DFT results

TaVO4 (P21/c) by r2SCAN+U shifted to the HSE06 gap -> theoretical absorption onset relative to the band gap 0.17 eV, E_onset (direct absorption, α = 10/μm) 3.30 eV, direct absorption coefficient at 589 nm 0.00 per μm, limiting efficiency of a 0.5-micrometre-thick solar cell based on the direct absorption spectrum 7.1 %
Ga2EuAs2O7 (R32) by r2SCAN shifted to the HSE06 gap -> theoretical absorption onset relative to the band gap 0.01 eV, E_onset (direct absorption, α = 10/μm) 5.14 eV, direct absorption coefficient at 589 nm 0.00 per μm, limiting efficiency of a 0.5-micrometre-thick solar cell based on the direct absorption spectrum 8.2 %
CrNdS3 (Pnma) by r2SCAN shifted to the HSE06 gap (remark: 4f levels left out) -> theoretical absorption onset relative to the band gap 0.69 eV, E_onset (direct absorption, α = 10/μm) 2.18 eV, direct absorption coefficient at 589 nm 7.0 per μm, limiting efficiency of a 0.5-micrometre-thick solar cell based on the direct absorption spectrum 17.3 %
PSe2 (C2/m) by r2SCAN+rVV10 shifted to the HSE06 gap -> theoretical absorption onset relative to the band gap 0.23 eV, E_onset (direct absorption, α = 10/μm) 1.46 eV, direct absorption coefficient at 589 nm 40 per μm, limiting efficiency of a 0.5-micrometre-thick solar cell based on the direct absorption spectrum 23.6 %